Simulation summary

crystal	space group	method	D(E) averaged from about 0.2 eV below to about 0.2 eV above E_F [states/eV per atom]	spin polarisation in the vicinity of the Fermi level [%]	maximum spin magnetic moment on a single atom [μ_B]
Mo3Mn2	P4/mmm, #123	PBEsol	1.293	41.75	1.033